Computed values

Crystal & Case & Method & Remark & Dissociation energy for release of a free H atom, defect charge q = +2 in both initial and final states [eV] \\
\hline
V_O–H complex near the m-HfO$_{2}$(001)/a-SiO$_{2}$ interface & 0.6 Å deep in a-SiO$_{2}$, measured from interface 1 & r²SCAN & one site in one model; the passivant doesn't stay bonded at the defect; not checked against measurements & 0.53 \\